First-principles data

tetragonal BaMg<sub>6</sub>Sn<sub>2</sub> (space group P4/mmm), Al<sub>Mg</sub> (14-fold site), 1 in every 24 substituted by r2SCAN+SOC → density of states N(E) averaged over approximately E<sub>F</sub> ± 0.4 eV 0.321 states/eV per atom